DFT results

Y3MgO (Pm-3m) by r2SCAN meta-GGA → imaginary part of the dielectric constant due to interband transitions at 0.5 eV 19, imaginary part of the dielectric constant due to interband transitions at 0.75 eV 28, imaginary part of the dielectric constant due to interband transitions at 1 eV 26, imaginary part of the dielectric constant due to interband transitions at 1.25 eV 17, imaginary part of the dielectric constant due to interband transitions at 1.5 eV 15, imaginary part of the dielectric constant due to interband transitions at 2 eV 16
YRuRh2C (P4/mmm) by r2SCAN meta-GGA → imaginary part of the dielectric constant due to interband transitions at 0.5 eV 16, imaginary part of the dielectric constant due to interband transitions at 0.75 eV 15, imaginary part of the dielectric constant due to interband transitions at 1 eV 19, imaginary part of the dielectric constant due to interband transitions at 1.25 eV 18, imaginary part of the dielectric constant due to interband transitions at 1.5 eV 20, imaginary part of the dielectric constant due to interband transitions at 2 eV 25
SrPd4Si (Pmma) by r2SCAN meta-GGA → imaginary part of the dielectric constant due to interband transitions at 0.5 eV 36, imaginary part of the dielectric constant due to interband transitions at 0.75 eV 38, imaginary part of the dielectric constant due to interband transitions at 1 eV 39, imaginary part of the dielectric constant due to interband transitions at 1.25 eV 32, imaginary part of the dielectric constant due to interband transitions at 1.5 eV 28, imaginary part of the dielectric constant due to interband transitions at 2 eV 19
WNi2Rh (Pnma) by r2SCAN meta-GGA → imaginary part of the dielectric constant due to interband transitions at 3 eV 32, imaginary part of the dielectric constant due to interband transitions at 5 eV 9.2
Co3Pd (I4/mmm) by r2SCAN meta-GGA → imaginary part of the dielectric constant due to interband transitions at 0.5 eV 69, imaginary part of the dielectric constant due to interband transitions at 0.75 eV 42, imaginary part of the dielectric constant due to interband transitions at 1 eV 38, imaginary part of the dielectric constant due to interband transitions at 1.25 eV 29, imaginary part of the dielectric constant due to interband transitions at 1.5 eV 23, imaginary part of the dielectric constant due to interband transitions at 2 eV 22
Fe3Ni (P2/m) by r2SCAN meta-GGA → imaginary part of the dielectric constant due to interband transitions at 0.5 eV 37, imaginary part of the dielectric constant due to interband transitions at 0.75 eV 25, imaginary part of the dielectric constant due to interband transitions at 1 eV 28, imaginary part of the dielectric constant due to interband transitions at 1.25 eV 22, imaginary part of the dielectric constant due to interband transitions at 1.5 eV 21, imaginary part of the dielectric constant due to interband transitions at 2 eV 18
AuZr6N4 (Cmcm) by r2SCAN meta-GGA → imaginary part of the dielectric constant due to interband transitions at 3 eV 9.6, imaginary part of the dielectric constant due to interband transitions at 5 eV 6.5
VRu6Ga5 (Immm) by r2SCAN meta-GGA → imaginary part of the dielectric constant due to interband transitions at 0.5 eV 65, imaginary part of the dielectric constant due to interband transitions at 0.75 eV 43, imaginary part of the dielectric constant due to interband transitions at 1 eV 31, imaginary part of the dielectric constant due to interband transitions at 1.25 eV 20, imaginary part of the dielectric constant due to interband transitions at 1.5 eV 19, imaginary part of the dielectric constant due to interband transitions at 2 eV 21
SrPdBi (I41md) by r2SCAN+rVV10 → imaginary part of the dielectric constant due to interband transitions at 0.5 eV 30, imaginary part of the dielectric constant due to interband transitions at 0.75 eV 26, imaginary part of the dielectric constant due to interband transitions at 1 eV 10, imaginary part of the dielectric constant due to interband transitions at 1.25 eV 10, imaginary part of the dielectric constant due to interband transitions at 1.5 eV 11, imaginary part of the dielectric constant due to interband transitions at 2 eV 11
Sc3Ni8Zn (R3m) by r2SCAN meta-GGA → imaginary part of the dielectric constant due to interband transitions at 0.5 eV 90, imaginary part of the dielectric constant due to interband transitions at 0.75 eV 66, imaginary part of the dielectric constant due to interband transitions at 1 eV 40, imaginary part of the dielectric constant due to interband transitions at 1.25 eV 42, imaginary part of the dielectric constant due to interband transitions at 1.5 eV 37, imaginary part of the dielectric constant due to interband transitions at 2 eV 18
NbPtGa2 (P4/mmm) by r2SCAN meta-GGA → imaginary part of the dielectric constant due to interband transitions at 0.5 eV 26, imaginary part of the dielectric constant due to interband transitions at 0.75 eV 20, imaginary part of the dielectric constant due to interband transitions at 1 eV 22, imaginary part of the dielectric constant due to interband transitions at 1.25 eV 22, imaginary part of the dielectric constant due to interband transitions at 1.5 eV 22, imaginary part of the dielectric constant due to interband transitions at 2 eV 18
CaMgGe2 (Pnma) by r2SCAN meta-GGA → imaginary part of the dielectric constant due to interband transitions at 0.5 eV 21, imaginary part of the dielectric constant due to interband transitions at 0.75 eV 24, imaginary part of the dielectric constant due to interband transitions at 1 eV 17, imaginary part of the dielectric constant due to interband transitions at 1.25 eV 15, imaginary part of the dielectric constant due to interband transitions at 1.5 eV 15, imaginary part of the dielectric constant due to interband transitions at 2 eV 13
YAg4In (F-43m) by r2SCAN meta-GGA → imaginary part of the dielectric constant due to interband transitions at 0.5 eV 1.1, imaginary part of the dielectric constant due to interband transitions at 0.75 eV 30, imaginary part of the dielectric constant due to interband transitions at 1 eV 73, imaginary part of the dielectric constant due to interband transitions at 1.25 eV 98, imaginary part of the dielectric constant due to interband transitions at 1.5 eV 63, imaginary part of the dielectric constant due to interband transitions at 2 eV 32
BaCaZnIn (F-43m) by r2SCAN meta-GGA → imaginary part of the dielectric constant due to interband transitions at 3 eV 5.2, imaginary part of the dielectric constant due to interband transitions at 5 eV 3.7
Sr2Pt2Sn (Immm) by r2SCAN meta-GGA → imaginary part of the dielectric constant due to interband transitions at 3 eV 9.8, imaginary part of the dielectric constant due to interband transitions at 5 eV 5.9
ordered TiGe0.25Si0.75 (P21/m) by r2SCAN meta-GGA → imaginary part of the dielectric constant due to interband transitions at 0.5 eV 73, imaginary part of the dielectric constant due to interband transitions at 0.75 eV 49, imaginary part of the dielectric constant due to interband transitions at 1 eV 37, imaginary part of the dielectric constant due to interband transitions at 1.25 eV 31, imaginary part of the dielectric constant due to interband transitions at 1.5 eV 24, imaginary part of the dielectric constant due to interband transitions at 2 eV 18